DFT-PBE gives L12 Fe3Ni (-3.6% (111) biaxial strain, out-of-plane dimension fixed) a magnetic moment of 1.20 μB per atom.
MS2 predicts that a 2D sheet of gallium monosulfide has an electron affinity of 3.77 eV.
HSE06@PBE gives MgCdZnO3 [P3m1] (-3% biaxial strain in the (0001) plane) a theoretical smallest direct gap of 2.748 eV.
DFT-PBEsol gives La1 Se3 Y1 [P3m1] (remark: without LO-TO splitting) a highest zone-center phonon of 195 cm⁻¹.